First-principles data

With rev-vdW-DF2, we obtain for the reaction Al(CH3)3* + MoO2I2* → Al(CH3)3I* + MoO2I* on Mo(110) (remark: this method puts whole depositions too far uphill; an adsorbate has partly split; a pose with a barely broken bond is lower; a bond is so stretched that an adsorbate may be little more than its pieces) a Δ_rE for separately adsorbed species of 0.88 eV.

Calculations on the reaction CHNC(CH3)NC* + O* → CNC(CH3)NC* + OH* on Ru(10-15) with rev-vdW-DF2 (remark: not checked against measurements) yield a Δ_rE for separately adsorbed species of -0.06 eV.